Computed values

## MgScAu (P-62m), Zn-for-Au substitution (next to 3 Mg and 6 Sc), 1 out of 9
HSE06 results
density of states within about 0.4 eV of the Fermi level: 0.644 states/eV per atom

## (11-20) BeZnS2 surface (Cm), 7.2 Å slab
WC results
calculated band gap: 3.3 eV

## ZrRuAl (P31m), neutral Zr vacancy, 27-atom cell, μi = μi(pure element)
BEEF-vdW results
remark: doubtful: it includes the strain energy of another functional's geometry
formation energy: 3.4 eV

## Sc4ZrRu5 (P4/mmm), (110) surface, 4.5 Å film
HISS results
calculated band gap: 0.0 eV

## ScTe (P63/mmc), Na-for-Sc substitution, 1 out of 16
SevenNet-l3i5 (machine-learned potential) results
substitution energy: -0.3 eV

## YAlO3 (R-3c)
HSE06 results
calculated widest gap near the Fermi level: 6.818 eV
calculated gap between filled and empty levels: 6.818 eV

## In3BNP3 (Cm)
vdW-DF2 results
volume: 21 Å³/atom

## trirutile ZnTa2O6
r2SCAN results
remark: doubtful
mean electron effective mass: 1.44 m_e